First-principles data

Q: What does MACE-MPA-0 (machine-learned potential) give for TiIrO4 in Cmmm (-1% uniaxial strain along [001])?
A: The strain energy Es is 0.793 meV per atom and the applied uniaxial stress (σ > 0 for tension) is -2.191 GPa.

Q: What does PET-MAD-S 1.6 (machine-learned potential) give for zinc-blende Si0.5Ge0.5 in F-43m (ε_biax = +1.2% in the (110) plane)?
A: The strain energy Es is 3.466 meV per atom and the average of the two in-plane principal stresses (tension taken as positive) is 2.042 GPa.

Task: estimate the DFT-LDA result for half-Heusler TiPtGe in F-43m (-0.5% biaxial strain in the (111) plane) (remark: doubtful: it includes the strain energy of another functional's geometry).
Answer: strain energy Es -1.545 meV per atom

Q: What does EAM (force field) give for CuZr2 in C2/m (ε_biax = -2.4% in the (010) plane)?
A: The strain energy Es is 7.709 meV per atom and the average of the two in-plane principal stresses (tension taken as positive) is -2.215 GPa.

Task: estimate the PBE+D3(BJ) result for SSeW in Pm (ε_biax = -1.2% in the (001) plane).
Answer: strain energy Es 4.552 meV per atom and average of the two in-plane principal stresses (tension taken as positive) -3.328 GPa

Q: What does PET-OMAD-S (machine-learned potential) give for MgZnO2 in P3m1 (+2% biaxial strain in the (0001) plane)?
A: The strain energy Es is 5.159 meV per atom and the average of the two in-plane principal stresses (tension taken as positive) is 3.285 GPa.

Q: What does PET-OMat-S (machine-learned potential) give for P2W in C2/m (-1.5% [100] uniaxial strain)?
A: The strain energy Es is 3.224 meV per atom and the applied uniaxial stress (σ > 0 for tension) is -4.809 GPa.

Task: estimate the PET-MAD-S 1.6+D3(BJ) (machine-learned potential) result for InGa5N6 in P31m (-2% biaxial strain in the (10-10) plane).
Answer: strain energy Es 10.42 meV per atom and average of the two in-plane principal stresses (tension taken as positive) -7.128 GPa